Simulation summary

Crystal, Space group, Method, Net magnetic moment [μB/atom]
CrNb3Hf2N6, "P3m1, no. 156", GGA-PBEsol, 0.15